Calculations on ordered SrZr0.5Ti0.5O3 (C2/m) with SevenNet-0 (machine-learned potential) yield a bulk modulus B of 157 GPa.